Within PBE+D3(BJ), Sb2Se2Te (R3m) ((0001)-plane biaxial strain: -1.5%) (remark: without LO-TO splitting) is found to have a maximum zone-center phonon frequency (no LO-TO splitting) of 197 cm⁻¹.
Hf3Mo2Ga3 (P63/mcm) was studied in DFT-LDA, where its average DOS within approximately ±0.4 eV of the Fermi level equals 0.514 states/eV per atom.